lone indium atom on a free-standing one-layer h-BN membrane with a 21.8° pentagon/heptagon tilt grain boundary of the N-N bonded type
functional: HSE06+rVV10 on r2SCAN+rVV10 geometries
remark: not checked against measurements; from below, a trap on the path costs more to leave
barrier to pass through the sheet from where it lands (from above): 4.06 eV
barrier to pass through the sheet from where it lands (from below): 4.14 eV

single Pt adatom on a free-standing pristine 1T-PtSe<sub>2</sub> monolayer
functional: r2SCAN+rVV10
remark: not checked against measurements
barrier to pass through the sheet from where it lands: 1.65 eV

one Ni atom on free-standing pristine monolayer 1H-MoTe2
functional: RPBE on r2SCAN+rVV10 geometries
remark: not checked against measurements
barrier to pass through the sheet from where it lands: 0.29 eV

single Pb adatom on suspended graphene with a six-atom vacancy formed by removing one hexagonal ring
functional: r2SCAN+rVV10
remark: not checked against measurements; assumes that the spin changes freely; leaving the opening costs more
barrier to pass through the sheet from where it lands: 0.01 eV